α-cristobalite SiO2(101) surface with 4.9 single silanols/nm², etch step (*NH)SiF(CH3)2 + HF(g) + NH3(g) → *NH2 + NH3(g) + SiF2(CH3)2(g) (HF breaking the last Si-N back bond, with NH3 as the proton's relay), 1.63 nm² surface cell; r2SCAN+rVV10 (remark: a proton is already shared or passed in the adsorbed state); zero-point correction to the activation barrier (from the adsorbed state): -0.02 eV; zero-point correction to the co-adsorption energy of both molecules before reaction: 0.22 eV
bare tetragonal W2N(001), of the β-Mo2N type, ordered monolayer of the phosphonic acid C6H7O3P (R-PO(OH)2 → RPO3H* + ½ H2, R = phenyl), 3.64 molecules per nm², 2 per cell; r2SCAN+rVV10 on rev-vdW-DF2 geometries (remark: this kind of calculation missed its lab check; such changes were mostly too negative); change in work function on coating: -1.61 eV
nitrogen vacancy (V_N) close to the interface between amorphous Al2O3 and amorphous Si3N4, z = 5.2 Å into a-Si3N4 (z = 0 at interface 2), bonding neighbors: 3 Si; HSE06 hybrid DFT (remark: one site in one model; the defect moves or rebonds away from this site; its rebonding leaves an atom further out short of a bond; not converged with the cell's size; this method missed its lab check); transition level above valence band of amorphous Si3N4 (+3/-1): 2.50 eV; transition level below conduction band of amorphous Si3N4 (+3/-1): 1.95 eV; transition level above valence band of amorphous Al2O3 (+3/-1): 4.62 eV; transition level below conduction band of amorphous Al2O3 (+3/-1): 0.82 eV
CdTe (cadmium telluride) [F-43m, #216], under uniaxial tension along [211], all other stress components relaxed; DFT (PBEsol) (remark: not checked against measurements); engineering tensile strain at the peak stress: 20 %
amorphous In-Zn oxide (In:Zn = 1:1), O atom (bonded to 2 In and 1 Zn at 1.92 to 2.13 Å), defect-free, quenched sample 7; r2SCAN with semicore states (remark: such values missed their lab check; a learned potential made the glass); quadrupole coupling C_Q of ¹⁷O: 5.26 MHz
oxygen vacancy (V_O) close to the interface between amorphous La2O3 and amorphous SiO2, z = 1.6 Å into a-SiO2 (z = 0 at interface 1), bonding neighbors: 2 Si; HSE06 hybrid DFT (remark: one site in one model; the defect moves or rebonds away from this site); net spin moment (charge state +2): 0.00 μB; shortest distance across the vacancy, Si-Si (charge state +2): 3.24 Å
In-Zn-O in the amorphous phase (In:Zn at. ratio 2:1), O atom (bonded to 1 In and 2 Zn; 3.59 Å from the defect) at an O vacancy (charge +2; the missing O was bonded to 3 In and 1 Zn; nearest metals Zn at 2.1 Å, In at 2.4 Å, In at 2.5 Å, In at 3.0 Å and Zn at 3.7 Å); HSE06 on r2SCAN geometries (remark: such values missed their lab check; a learned potential made the glass; includes a lasting rearrangement of the glass); quadrupole coupling C_Q of ¹⁷O: 4.93 MHz
hexagonal lanthanum oxide [P-3m1, #164], antimony on the lanthanum site (SbLa), charge +1, spin 1/2, about C3v symmetry, nucleus: La with 7 O at 2.38 to 2.78 Å, 5.3 Å from the atom with the most spin, mean of 3 alike; HSE06 hybrid DFT (remark: this charge is never the stable one; the isotropic part lacks core polarization); isotropic ¹³⁹La hyperfine coupling a: 6.49 MHz; axial ¹³⁹La hyperfine coupling b (A∥ = a + 2b): 0.20 MHz
O vacancy near the interface of HfO2/SiO2 on Si(001) (model 2), second SiO2/HfO2 interface (3), 0.6 Å into the amorphous SiO2, mixed site with 1 Hf and 1 Si bonds; HISS (remark: one site in one model; a metastable level in HSE06; a nearby site is lower; a lower state of another sort isn't counted; the same calculation in HSE06 missed its lab check); transition level above valence band of Si (+2/+1): 0.07 eV
SiH3N(CH3)2* → N(CH3)2* + SiH3* over NiSi(111) terminated by Ni and Si, cyclopentadienyl precoverage 1.9 nm⁻², surface cell area 1.54 nm²; r2SCAN+rVV10//rev-vdW-DF2 (remark: the same calculation in rev-vdW-DF2 missed its lab check on clean surfaces' barriers; an adsorbed state may be short-lived; a lower path, on which other bonds change too, may exist); activation barrier from the adsorbed reactant: 0.38 eV
amorphous indium gallium zinc oxide with an atomic ratio of In:Ga:Zn = 3:2:1, O atom (of a hydroxyl; neighbours In at 2.16 Å (which has 6 O), In at 2.30 Å (5 O), In at 2.37 Å (6 O); H at 0.979 Å; 0.98 Å from the defect) at interstitial H (charge +1; as a hydroxyl; nearest metals In at 2.5 Å, In at 2.5 Å, In at 2.6 Å, In at 3.1 Å and Ga at 3.3 Å); r2SCAN meta-GGA (remark: not checked against measurements; a learned potential made the glass; without the cell's charged background, about 0.2 eV higher per unit of positive charge; with the core hole its sign may differ); initial-state O 1s binding-energy shift (relative to its element's mean in the defect-free film): 0.91 eV; initial-state O 1s binding-energy shift (relative to the same atom without the defect): 1.33 eV
C-type yttrium oxide, nitrogen on the oxygen site complexed with germanium on the yttrium site (NO–GeY), charge -2, on the Y site with 6 O at 2.28 Å, atom: N with 1 Ge at 1.86 Å and 3 Y at 2.28 to 2.36 Å, part of the defect; PBEsol ΔSCF on r2SCAN geometries (remark: such values missed their lab check); core-level N 1s binding-energy shift (relative to N on O's site at charge -1): 0.54 eV
a free-standing (110) film of 10 cation layers cut from rock salt (Fm-3m) GaN, 2×2 cell, with 5 H2O taken up on each face per 50 Å² cell; r2SCAN on r2SCAN+rVV10 geometries (remark: the same calculation in r2SCAN+rVV10 missed its lab check); surface energy (mean of both faces, relative to the crystal and free H2O at 0 K): -2.5 J/m2
amorphous indium gallium zinc oxide with an atomic ratio of In:Ga:Zn = 1:1:4, O atom (bonded to 1 Ga and 2 Zn; 1.69 Å from the defect) at interstitial H (charge +1; as a hydroxyl; nearest metals Zn at 2.4 Å, Ga at 2.4 Å, Zn at 2.6 Å, In at 2.7 Å and Ga at 2.8 Å); r2SCAN meta-GGA (remark: not checked against measurements; a learned potential made the glass; includes a lasting rearrangement of the glass; without the cell's charged background, about 0.2 eV higher per unit of positive charge; with the core hole its sign may differ); initial-state O 1s binding-energy shift (relative to its element's mean in the defect-free film): 0.57 eV; initial-state O 1s binding-energy shift (relative to the same atom without the defect): 0.62 eV
CH3O adsorbed on (10-15)-oriented Ru precovered with ethylbenzene at 1.8 × 10¹⁴ molecules/cm², 1.69 nm² cell, PhEt: ethylbenzene; RPBE//rev-vdW-DF2 (remark: the same calculation in rev-vdW-DF2 missed its lab check on clean surfaces; the clean surface's cell may differ in width); change in adsorption energy from the clean surface (positive if weaker): 0.31 eV
protonolysis reaction ScClF2(g) + HF(g) → ScF3(g) + HCl(g); PBE0-D3(BJ)//ωB97X-D3(BJ) (remark: the same calculation in ωB97M-V missed its lab check on transition metals' reaction enthalpies); reaction enthalpy at 298 K: -12.5 kJ/mol
antipolar orthorhombic (Pbca) ZrO2 with Mg on 6.25% of the cation sites and compensating vacancies on 3.12% of the O sites, clamped to the polar phase's (111) plane at +2% biaxial strain, in its own lowest orientation, one quasi-random Zr30Mg2O62 cell; r2SCAN+rVV10 (remark: not checked against measurements); shortest edge of the pseudocubic cell: 5.090 Å; middle edge of the pseudocubic cell: 5.171 Å; longest edge of the pseudocubic cell: 5.259 Å
dissociation step *W(CH3)(CH) → *W(CH) + *CH3 on the (110) facet of W; harmonic transition-state theory on rev-vdW-DF2 (remark: this method missed its lab check on barriers); log10 of the forward rate constant in s⁻¹ (200 °C): 6.3; log10 of the forward rate constant in s⁻¹ (300 °C): 7.5; log10 of the forward rate constant in s⁻¹ (400 °C): 8.2; log10 of the backward rate constant in s⁻¹ (300 °C, per site at unit coverages): 8.7
amorphous InGaZnO4, O atom (bonded to 2 Ga and 1 Zn; 3.53 Å from the defect) at an O vacancy (charge +2; the missing O was bonded to 1 In and 2 Zn; nearest metals Zn at 2.0 Å, In at 2.2 Å, Zn at 2.4 Å, Ga at 2.7 Å and Ga at 2.7 Å); HSE06 on r2SCAN geometries (remark: such values missed their lab check; a learned potential made the glass); quadrupole coupling C_Q of ¹⁷O: 6.66 MHz
scandium-doped tetragonal HfO2 (space group P42/nmc) with Sc on 12.5% of its cation sites and compensating vacancies on 3.12% of its O sites, in-plane cell vectors of the polar phase's (111) plane scaled by 0% biaxial strain, own orientation of lowest energy, one special quasi-random Hf28Sc4O62 cell; DFT-LDA (remark: the same calculation in r2SCAN+rVV10 missed its lab check; the tetragonal cell is distorted, and is tetragonal only on average); energy relative to the polar Pca21 film: 3.6 meV per formula unit
reaction Co(tmeda)Cl2* → Co(tmeda)Cl* + Cl* on Co/Si-terminated CoSi(100) precovered with 2.6 N(CH3)2 per nm², 1.56 nm² cell, tmeda: tetramethylethylenediamine; harmonic transition-state theory on rev-vdW-DF2 (remark: this method missed its lab check on clean surfaces' barriers; any barrier to entering the layer is left out; no saddle was found on the path; may be too fast, as any rise to the separated fragments isn't counted); log10 of the reaction probability per collision from the gas (300 °C, if the layer doesn't block it): 0.0
near-interface V_Ge at pseudomorphic Ge on the (001) face of Si, Δz = 8.0 Å into Ge from interface 1, site with coordination 4 (all Ge); HSE06 hybrid DFT (remark: one site in one model); net spin moment (charge state -1): 1 μB; shortest distance across the vacancy, Ge-Ge (charge state -1): 2.78 Å; largest Hirshfeld spin of one atom, on Ge (charge state -1): 0.15 μB
In2O3 glass, reaction In-O + H2 → In-H + H-O of one molecule with one In-O bond, one bond selected for low product energy, r = 2.05 Å, CN(attacked In) = 5 O, CN(leaving O) = 3 In, angles to the bond at the leaving atom 100° and 141°; transition-state theory on r2SCAN+rVV10 (remark: not checked against measurements; a learned potential made the glass; may be several orders of magnitude too high; the search is unsure in glasses with a metal; reducing the cations instead may be far more favourable; the attacked bond doesn't fully break; no tunnelling or back reaction); log10 of the rate constant in s⁻¹ (once the molecule is beside the bond, 25 °C): 10.8; log10 of the rate per bond in s⁻¹ (in equilibrium with the gas at 1 bar, 25 °C): -9.7
Cl diffusion along the coincidence interface of Cu(111) with N-terminated wurtzite AlN(000-1), 13:9 supercell match, relative rotation 13.9°, with the strain (-2.2% and -2.2%) applied to AlN; DFT (PBEsol) (remark: the same calculation in r2SCAN missed its lab check; an idealized interface; the cell's two interfaces act on each other across the thin layer); energy of the substitutional Cl above the most stable state of Cl there: 0.18 eV; energy of the pair of substitutional Cl and a vacancy on Cu sites above the most stable state of Cl there: 0.68 eV; energy of the Cl interstitial or interstitialcy above the most stable state of Cl there: 0.00 eV
the reaction CH2NH* → CH2N* + H* on Al/Ru-terminated RuAl(110); harmonic transition-state theory on r2SCAN+rVV10//rev-vdW-DF2 (remark: the same calculation in rev-vdW-DF2 missed its lab check on barriers; the slab's lower magnetic state isn't used); log10 of the forward rate constant in s⁻¹ (200 °C): 6.7; log10 of the forward rate constant in s⁻¹ (300 °C): 7.9; log10 of the forward rate constant in s⁻¹ (400 °C): 8.7; log10 of the backward rate constant in s⁻¹ (300 °C, per site at unit coverages): 1.5; log10 of the reaction probability per collision from the gas (300 °C): 0.0
Ge (germanium), fluorine interstitial complexed with a substitutional gallium dopant (F_i–Ga_Ge), at the measured lattice, charge 0, atom: F with 1 Ge at 1.86 Å and 1 Ga at 1.93 Å, part of the defect; PBEsol ΔSCF on r2SCAN geometries (remark: such values missed their lab check, which had only other elements; one k-point can split like atoms by about 0.3 eV); core-level F 1s binding-energy shift (relative to interstitial F at charge -1): 3.04 eV
Ga-Zn-O in the amorphous phase (Ga:Zn at. ratio 1:5), Zn atom (bonded to 4 O; to 5 O without the defect; 2.37 Å from the defect) at an O vacancy (charge +2; the missing O was bonded to 1 Ga and 3 Zn; nearest metals Zn at 2.3 Å, Zn at 2.4 Å, Zn at 2.5 Å, Ga at 3.1 Å and Zn at 3.4 Å); r2SCAN meta-GGA (remark: not checked against measurements; a learned potential made the glass; includes a lasting rearrangement of the glass; without the cell's charged background, about 0.2 eV higher per unit of positive charge; with the core hole its sign may differ); initial-state Zn 1s binding-energy shift (relative to its element's mean in the defect-free film): 0.14 eV; initial-state Zn 1s binding-energy shift (relative to the same atom without the defect): 0.50 eV
amorphous indium gallium zinc oxide with an atomic ratio of In:Ga:Zn = 1:1:2, In atom (bonded to 6 O; to 5 O without the defect; 3.94 Å from the defect) at an O vacancy (charge +2; the missing O was bonded to 4 Zn; nearest metals Zn at 1.9 Å, Zn at 2.2 Å, Zn at 2.4 Å, Zn at 2.7 Å and Zn at 2.9 Å); LAK on r2SCAN geometries (remark: such values missed their lab check, which had only other elements; a learned potential made the glass); quadrupole coupling C_Q of ¹¹⁵In: 244 MHz
HF-mediated Si-O bond rupture of Si(C(CH3)3)(OH)2-OSiH3 in aqueous solution, a cluster model of a low-dielectric-constant film or silane monolayer, 3 extra explicit H2O, [etchant] = 1 M, associative pathway; ωB97M-V/SMD//B3LYP-D4 (remark: this method missed its lab check); gas-phase electronic part of the Gibbs energy barrier at 25 °C: 20.2 kJ/mol; continuum solvation part of the Gibbs energy barrier at 25 °C: -8.7 kJ/mol; zero-point part of the Gibbs energy barrier at 25 °C: 10.1 kJ/mol; thermal enthalpy part of the Gibbs energy barrier at 25 °C: -2.3 kJ/mol; entropic (-TΔS) part of the Gibbs energy barrier at 25 °C: 56.7 kJ/mol
H3O⁺-assisted hydrolysis of Si(OH)2F–OSi(OH)3 (a cluster mimicking SiO2) at the Si–O bond in water, 2 extra explicit H2O, [etchant] = 1 M, associative pathway; ωB97M-V/SMD//B3LYP-D4 (remark: this method missed its lab check; probably too high, as the hydronium must stay beside the bond); electronic energy of the product complex relative to the separated reactants: -29.0 kJ/mol
β-silicon nitride, antisite silicon on the nitrogen sublattice complexed with magnesium on the silicon site (SiN–MgSi), charge 0, spin 1/2, on the N site with 3 Si at a mean 1.73 Å, about Cs symmetry, nucleus: N with 3 Si at 1.72 to 1.74 Å, 3.68 Å from the atom with the most spin, mean of 2 alike; r2SCAN on HSE06 geometries (remark: in a test radical the isotropic part was over 25% off the all-electron value); isotropic ¹⁴N hyperfine coupling a: 9.66 MHz; axial ¹⁴N hyperfine coupling b (A∥ = a + 2b): 1.06 MHz
CH2CHNH2 adsorbed on Al-terminated NiAl(100); detailed balance with unit sticking on rev-vdW-DF2 (remark: this method missed its lab check on binding energies); log10 of the desorption rate constant in s⁻¹ (200 °C): -8.4; log10 of the desorption rate constant in s⁻¹ (300 °C): -3.7; log10 of the desorption rate constant in s⁻¹ (400 °C): -0.4